Task: estimate the r2SCAN result for Ti₅HfN₆ in P6̄m2 (using the HfZr₅N₆ cell parameters).
Answer: density of electronic states g(E) within roughly 0.4 eV on either side of the Fermi level 0.469 states/eV per atom

Q: What does PBEsol give for Cd₃Mn₃O₈ in C2/m (uniaxially strained by +1.5% along [010], zero transverse strain) (remark: doubtful)?
A: The density of electronic states g(E) within roughly 0.4 eV on either side of the Fermi level is 0.256 states/eV per atom and the spin polarization around the Fermi energy is 13.70 %.

Task: estimate the rSCAN result for SnSi₂C₃ in Cm (using the GeSi₂C₃ cell parameters).
Answer: density of electronic states g(E) within roughly 0.4 eV on either side of the Fermi level 0.291 states/eV per atom

Task: estimate the PBE result for Cd4Ni2Se3Te3 in Pm.
Answer: density of electronic states g(E) within roughly 0.4 eV on either side of the Fermi level 0.524 states/eV per atom, spin polarization around the Fermi energy -21.31 % and maximum site-projected spin moment 0.811 μ_B

In the lab, Fe (γ (fcc)) shows an ordered moment of 0.7 μB (for Fe, precipitates in fcc copper, 1.5-4.6 K, neutron diffraction).
Q: What does r2SCAN give for iron in I4/mmm?
A: The density of electronic states g(E) within roughly 0.4 eV on either side of the Fermi level is 1.062 states/eV per atom and the maximum site-projected spin moment is 2.394 μ_B.

Q: What does revPBE give for TlCsBr₃ in Fm3̄m (using the CsTlCl₃ cell parameters) (remark: doubtful)?
A: The density of electronic states g(E) within roughly 0.4 eV on either side of the Fermi level is 0.170 states/eV per atom.

Task: estimate the vdW-DF-C09 result for Ge₂V₂Te₅ in P3̄m1 (ordered, space group P3̄m1, 29% unlike pairs) (remark: doubtful).
Answer: density of electronic states g(E) within roughly 0.4 eV on either side of the Fermi level 0.704 states/eV per atom and spin polarization around the Fermi energy 92.58 %

Task: estimate the PBE result for Ti₂Hf₄C₃N₃ in Pm.
Answer: density of electronic states g(E) within roughly 0.4 eV on either side of the Fermi level 0.272 states/eV per atom

Task: estimate the PW91 result for bilayer Ruddlesden-Popper Mo₂Sr₃O₇.
Answer: density of electronic states g(E) within roughly 0.4 eV on either side of the Fermi level 0.374 states/eV per atom

Q: What does PBEsol give for Zn₁₇Th₂ in R3̄m (using the Th₂Co₁₇ cell parameters)?
A: The density of electronic states g(E) within roughly 0.4 eV on either side of the Fermi level is 0.185 states/eV per atom.

Q: What does LDA give for Mo₃WN₄ in P3m1 (ordered, space group P3m1, 6% unlike pairs)?
A: The density of electronic states g(E) within roughly 0.4 eV on either side of the Fermi level is 0.385 states/eV per atom and the E − E(P6̄m2 ordering) is -17.39 meV/atom.

Task: estimate the WC result for B2 MnPd in Pm-3m (+1.5% biaxial strain in the (001) plane).
Answer: density of electronic states g(E) within roughly 0.4 eV on either side of the Fermi level 0.560 states/eV per atom

Task: estimate the LDA result for Mo3Si5C8 in P3m1 (+1.5% biaxial strain in the (0001) plane, other dimensions held).
Answer: density of electronic states g(E) within roughly 0.4 eV on either side of the Fermi level 0.411 states/eV per atom, E_strained − E_unstrained 6.870 meV/atom and direction-averaged in-plane stress σip (positive for tension) 7.692 GPa

Task: estimate the PBEsol result for Al₂Ni₇Ge₂ in P6̄m2 ((0001)-plane biaxial strain: -0.75%).
Answer: density of electronic states g(E) within roughly 0.4 eV on either side of the Fermi level 0.505 states/eV per atom, E_strained − E_unstrained 1.890 meV/atom and direction-averaged in-plane stress σip (positive for tension) -3.412 GPa

Task: estimate the PBEsol result for Hf2TiVO8 in C2/m (-0.8% biaxial strain in the (001) plane) (remark: doubtful).
Answer: density of electronic states g(E) within roughly 0.4 eV on either side of the Fermi level 0.269 states/eV per atom and spin polarization around the Fermi energy 96.69 %

Task: estimate the PBE+D3(BJ) result for WTaS₂Se₂ in P3m1 ((0001)-plane biaxial strain: -0.5%).
Answer: density of electronic states g(E) within roughly 0.4 eV on either side of the Fermi level 0.347 states/eV per atom, E_strained − E_unstrained 0.844 meV/atom and direction-averaged in-plane stress σip (positive for tension) -1.260 GPa

Task: estimate the PBEsol result for Si₃P₄ in I4̄3d.
Answer: density of electronic states g(E) within roughly 0.4 eV on either side of the Fermi level 0.299 states/eV per atom

Task: estimate the LDA result for MoW₃Se₂Te₆ in Pm (-4.5% (001) biaxial strain, out-of-plane dimension fixed).
Answer: density of electronic states g(E) within roughly 0.4 eV on either side of the Fermi level 0.304 states/eV per atom

Task: estimate the PBE result for V₂PBr in Amm2 (at 10 GPa) (remark: doubtful).
Answer: density of electronic states g(E) within roughly 0.4 eV on either side of the Fermi level 0.994 states/eV per atom and maximum site-projected spin moment 0.497 μ_B

Q: What does SCAN give for CrVW₂N₄ in Pmm2 (under uniaxial strain of +2% in the [100] direction)?
A: The density of electronic states g(E) within roughly 0.4 eV on either side of the Fermi level is 0.521 states/eV per atom.

Q: What does RPBE give for Mo6InS8 in R-3?
A: The density of electronic states g(E) within roughly 0.4 eV on either side of the Fermi level is 0.509 states/eV per atom.

Task: estimate the PBEsol result for Sn₂CoNi in P6/mmm.
Answer: density of electronic states g(E) within roughly 0.4 eV on either side of the Fermi level 0.678 states/eV per atom

Q: What does LDA give for Ni8As6BiSb in Fmm2 (-1.5% uniaxial strain along [001])?
A: The density of electronic states g(E) within roughly 0.4 eV on either side of the Fermi level is 0.616 states/eV per atom.

Q: What does WC give for Sn₂Au₇Rb₄ in R3̄m ((112̄0)-plane biaxial strain: +1.5%)?
A: The density of electronic states g(E) within roughly 0.4 eV on either side of the Fermi level is 0.227 states/eV per atom, the E_strained − E_unstrained is 1.535 meV/atom and the direction-averaged in-plane stress σip (positive for tension) is 0.589 GPa.

Q: What does PBE give for Ti2NbVO8 in Pmmm?
A: The density of electronic states g(E) within roughly 0.4 eV on either side of the Fermi level is 0.404 states/eV per atom, the spin polarization around the Fermi energy is 63.87 % and the maximum site-projected spin moment is 1.254 μ_B.

Q: What does PBE give for CrMoO₄ in Cmmm (remark: doubtful: the cell's symmetry or starting geometry may have kept it from a lower structure)?
A: The density of electronic states g(E) within roughly 0.4 eV on either side of the Fermi level is 0.290 states/eV per atom and the maximum site-projected spin moment is 2.155 μ_B.

Q: What does PBE give for RuZrMo4N6 in P3m1 (+1% uniaxial strain along [1-100])?
A: The density of electronic states g(E) within roughly 0.4 eV on either side of the Fermi level is 0.552 states/eV per atom, the E_strained − E_unstrained is 0.979 meV/atom and the axial stress under uniaxial loading (tensile positive) is 3.296 GPa.

Task: estimate the PBE result for SrInPb in Pnma.
Answer: density of electronic states g(E) within roughly 0.4 eV on either side of the Fermi level 0.402 states/eV per atom

Q: What does LDA (VWN) give for NaMg14V in P-6m2?
A: The density of electronic states g(E) within roughly 0.4 eV on either side of the Fermi level is 0.545 states/eV per atom, the spin polarization around the Fermi energy is 11.51 % and the maximum site-projected spin moment is 2.533 μ_B.

Q: What does PBEsol give for Pt₂HfTaTe₈ in P2/m?
A: The density of electronic states g(E) within roughly 0.4 eV on either side of the Fermi level is 0.589 states/eV per atom.

Q: What does PBEsol give for Sn₂CoRu in P6/mmm (using the FeCoSn₂ cell parameters)?
A: The density of electronic states g(E) within roughly 0.4 eV on either side of the Fermi level is 0.882 states/eV per atom, the spin polarization around the Fermi energy is -11.10 % and the maximum site-projected spin moment is 0.753 μ_B.

Q: What does PBE give for NbRuO₄ in P2₁/c (remark: doubtful)?
A: The density of electronic states g(E) within roughly 0.4 eV on either side of the Fermi level is 0.579 states/eV per atom and the spin polarization around the Fermi energy is -16.91 %.